With HSE06, we obtain for B substituting for Si (site 2 of 2) in PdSi3P4 in I-42m (1 in 12) a calculated largest energy gap near the Fermi level of 0.808 eV and a calculated gap between the highest occupied and lowest unoccupied levels of 0.000 eV. With LDA, we obtain for V_Zn^0 (site 3 of 3) in Zn3CdMg3O7 in #160 (42 atoms per supercell) (remark: doubtful: the moment doesn't fit the electron count, so bands are partly filled on this k-mesh) a calculated largest energy gap near the Fermi level of 0.419 eV and a calculated gap between the highest occupied and lowest unoccupied levels of 0.000 eV. Calculations on a neutral Zr vacancy in a sheet of Zr3TiS8 (36-atom cell) with HSE06 yield a calculated largest energy gap near the Fermi level of 1.858 eV and a calculated gap between the highest occupied and lowest unoccupied levels of 1.858 eV. Calculations on a neutral S vacancy (site 4 of 6) in Cd2HgS3 in Cm (36-atom cell) with HSE06 yield a calculated largest energy gap near the Fermi level of 2.128 eV and a calculated gap between the highest occupied and lowest unoccupied levels of 2.128 eV. With HSE06, we obtain for Al_Zn (site 4 of 4) in ordered ZnS0.25Te0.75 in #8 (25% Al-doped) a calculated largest energy gap near the Fermi level of 1.188 eV and a calculated gap between the highest occupied and lowest unoccupied levels of 0.000 eV. Calculations on elpasolite-type AlNaRb2F6 with DD-PBE0 yield a calculated largest energy gap near the Fermi level of 12.93 eV and a calculated gap between the highest occupied and lowest unoccupied levels of 12.93 eV. Calculations on Bi_Sb in Zn3SbI3 in #6 (1 out of 4) with HSE06 yield a calculated largest energy gap near the Fermi level of 1.628 eV and a calculated gap between the highest occupied and lowest unoccupied levels of 1.628 eV. Measurements on undoped GaN (hexagonal) find a band gap of 3.4 eV (298 K, direct, approximate). With HISS, we obtain for Bi substituting for Ga in rock-salt GaN in Fm-3m (1 in 27) a calculated largest energy gap near the Fermi level of 2.224 eV and a calculated gap between the highest occupied and lowest unoccupied levels of 2.224 eV.